Calculated properties

r²SCAN gives Sc5PdH4 (space group P4/mmm, no. 123) (remark: the crystal is unstable) an energy to give off H2 of 1.98 eV per molecule.
DD-RSH-CAM with spin-orbit coupling gives Sc3In3N2O2F20 (space group P1, no. 1) a computed band gap of 9.54 eV.
r²SCAN predicts that Pd2In3 (space group P-3m1, no. 164) has a shear modulus of 44 GPa and a Young's modulus of 115 GPa.
r²SCAN gives Ti3CdC2 (space group R-3m, no. 166) a net magnetic moment of 0.00 μB/atom.
HSE06 gives dirhodium trioxide (space group Immm, no. 71) a computed band gap of 0.92 eV. When Rh2O3 (I, R-3c) is measured, the band gap is 1.4 eV.
Slack's formula on r2SCAN's elastic constants predicts that Ac4Ni3Pt2Hf5Ge4As2F10 (space group R3m, no. 160) has a lattice thermal conductivity at 300 K by Slack's formula of 2.5 W/(m K).
r2SCAN+rVV10 gives CrSiTeO7 (space group P-1) a density of 4.78 g/cm³, an energy above competing phases of 47 meV/atom, a cohesive energy of 5.06 eV/atom and a states at Fermi level of 0.08 per eV per atom.
r²SCAN gives Au2AgGa (space group I-4, no. 82) a density of 13.49 g/cm³, an energy above competing phases of 39 meV/atom, a cohesive energy of 3.25 eV/atom and a states at Fermi level of 0.32 per eV per atom.
HSE06 gives Ca3MoO5 (space group Cc, no. 9) a computed least direct gap of 1.96 eV and a density of 4.16 g/cm³.
GW (G0W0 from r2SCAN) predicts that B-type yttrium sesquioxide (start: r²SCAN) has a computed band gap of 6.26 eV. Experimentally, Y2O3 (cubic, Ia-3) has a band gap of 5.6 eV.
r²SCAN predicts that NbWFe4 (space group P63mc, no. 186) has a largest atomic moment of 2.68 μB, a magnetisation of 1.48 T, a size of the spin polarisation at Fermi level of 18 % and a lead of parallel spins over the best other order of 33 meV per magnetic atom.
r²SCAN gives Cu2CrO5 (space group C2/c, no. 15) a formation energy of -1.24 eV/atom.